Computed values

Formula; Symmetry; System; Theory; Displacement of the Zn atom from the lattice site (charge +2) [Å]
HfZrO4 (HZO); P21; Zn(Hf) center, ordered alloy; DD-RSH-CAM; 0.49